{"compound": "Cu on Zr's site in amorphous Zr41Si11N48", "system": "mean over sites", "method": "PBEsol on r2SCAN geometries", "remark": "not checked against measurements; a learned potential made the glass; other atoms move most in some hops; some hops don't start from their lowest state; some hops differ from the host atom's; only 2 sites gave a value; sites were chosen for an easy hop of the host's atom", "Ea(vacancy hop) − Ea(Zr self-hop), from barrier difference minus vacancy binding [eV]": -1.51}
{"compound": "substitutional Cu on the Zr site in amorphous Ni50Zr50", "system": "mean across local environments, one per site", "method": "PBEsol on r2SCAN geometries", "remark": "the same calculation in r2SCAN missed its lab check; a learned potential made the glass; only 1 site gave a value; sites were chosen for an easy hop of the host's atom", "Ea(vacancy hop) − Ea(Zr self-hop), from barrier difference minus vacancy binding [eV]": 0.42}
{"compound": "substitutional Mo on the Zr site in amorphous Ni50Zr50", "system": "mean across local environments, one per site", "method": "RPBE on r2SCAN geometries", "remark": "the same calculation in r2SCAN missed its lab check; a learned potential made the glass; only 1 site gave a value; sites were chosen for an easy hop of the host's atom", "Ea(vacancy hop) − Ea(Zr self-hop), from barrier difference minus vacancy binding [eV]": 0.89}
{"compound": "substitutional Al on the Zr site in amorphous Ni50Zr50", "system": "mean across local environments, one per site", "method": "PBEsol on r2SCAN geometries", "remark": "the same calculation in r2SCAN missed its lab check; a learned potential made the glass; some hops differ from the host atom's; only 2 sites gave a value; sites were chosen for an easy hop of the host's atom", "Ea(vacancy hop) − Ea(Zr self-hop), from barrier difference minus vacancy binding [eV]": 0.22}
{"compound": "Sb on Zr's site in amorphous Zr61Ni39", "system": "mean over sites", "method": "r2SCAN meta-GGA", "remark": "this method missed its lab check; a learned potential made the glass; only 1 site gave a value; sites were chosen for an easy hop of the host's atom", "Ea(vacancy hop) − Ea(Zr self-hop), from barrier difference minus vacancy binding [eV]": 0.12}